r2SCAN predicts that La$_{4}$Zr$_{3}$ScBi$_{2}$Sb$_{2}$ (space group C2) (remark: doubtful: the cell and its end members may not have kept one structure) has an energy of mixing from La2Sc2BiSb and La2Zr2BiSb in the I4mm structure of 16.26 meV/atom.